Calculated properties

At the r²SCAN level, La2Ni17 (P6/mmm) shows a maximum atomic magnetic moment μ_max of 0.85 Bohr magnetons, a magnetization of 0.40 T, an absolute value of the spin polarization at E_F of 70 % and an energy of the lowest non-ferromagnetic order relative to the ferromagnetic state of 18 meV per magnetic atom.